{"compound": "Pb4S2SeTe", "space_group": "P-1", "system": "neutral Li interstitial, 32-atom cell", "method": "r²SCAN", "greatest distance moved by any host atom [Å]": 0.308}
{"compound": "CsScS2", "space_group": "R-3m", "system": "neutral Sc interstitial, 28-atom cell", "method": "r²SCAN", "greatest distance moved by any host atom [Å]": 0.390}
{"compound": "lanthanum nickel nitride La2NiN2", "space_group": "I4/mmm", "system": "neutral Ni on the N site, calculated in a cell of 25 atoms", "method": "r²SCAN", "greatest distance moved by any host atom [Å]": 0.183}
{"compound": "CoAsS", "space_group": "Pmn21", "system": "neutral interstitial S, calculated in a cell of 24 atoms", "method": "GGA-PBEsol", "greatest distance moved by any host atom [Å]": 0.432}
{"compound": "zirconium tungsten oxide ZrWO4", "space_group": "I41/amd", "system": "neutral interstitial Zr, calculated in a cell of 24 atoms", "method": "r²SCAN", "greatest distance moved by any host atom [Å]": 2.401}
{"compound": "yttrium uranium oxide Y6UO12", "space_group": "R-3", "system": "neutral interstitial Y, calculated in a cell of 38 atoms", "method": "GGA-PBEsol", "greatest distance moved by any host atom [Å]": 0.418}
{"compound": "Y2Ge2Bi", "space_group": "P4/mbm", "system": "neutral Ge vacancy, 30-atom cell", "method": "r²SCAN", "greatest distance moved by any host atom [Å]": 0.333}
{"compound": "copper mercury indium telluride CuHgInTe3", "space_group": "Cm", "system": "neutral interstitial Cu, calculated in a cell of 36 atoms", "method": "r²SCAN", "greatest distance moved by any host atom [Å]": 0.233}
{"compound": "InBi2Se4I", "space_group": "C2/m", "system": "neutral Kr interstitial defect, calculated in a cell of 24 atoms", "method": "r²SCAN", "greatest distance moved by any host atom [Å]": 1.374}
{"compound": "ScBiSe", "space_group": "P4/nmm", "system": "neutral H interstitial, 24-atom cell", "method": "r²SCAN", "greatest distance moved by any host atom [Å]": 0.193}
{"compound": "KAuHgS2", "space_group": "P-1", "system": "neutral Ar interstitial, 30-atom cell", "method": "GGA-PBEsol", "greatest distance moved by any host atom [Å]": 1.192}
{"compound": "Hf-Rh-Cu compound HfRh2Cu", "space_group": "P4/mmm", "system": "neutral O interstitial defect, calculated in a cell of 32 atoms", "method": "r²SCAN", "greatest distance moved by any host atom [Å]": 0.245}
{"compound": "CoPtNi3Al3", "space_group": "Pm", "system": "neutral C interstitial, 24-atom cell", "method": "r²SCAN", "greatest distance moved by any host atom [Å]": 0.373}
{"compound": "Hg8STe7", "space_group": "Fmm2", "system": "neutral interstitial Hg, calculated in a cell of 32 atoms", "method": "r²SCAN", "greatest distance moved by any host atom [Å]": 0.839}
{"compound": "HfSn4S3Se7", "space_group": "P3m1", "system": "neutral H interstitial, 45-atom cell", "method": "r2SCAN+D3(BJ)", "greatest distance moved by any host atom [Å]": 0.337}
{"compound": "cesium copper selenide CsCuSe", "space_group": "Cmcm", "system": "neutral interstitial Cs, calculated in a cell of 36 atoms", "method": "r²SCAN", "greatest distance moved by any host atom [Å]": 0.648}